{"compound": "neutral Ne atom interacting with a neutral Re atom in vacuum", "system": "lowest electronic state found, head-on collision, by centre-of-mass energy", "method": "scalar-relativistic LDA", "remark": "not checked against measurements; lacks spin-orbit coupling, which matters here", "minimum approach distance at an energy of 1 eV [Å]": 2.075, "minimum approach distance at an energy of 3 eV [Å]": 1.779, "minimum approach distance at an energy of 10 eV [Å]": 1.464, "minimum approach distance at an energy of 30 eV [Å]": 1.214, "minimum approach distance at an energy of 100 eV [Å]": 0.943}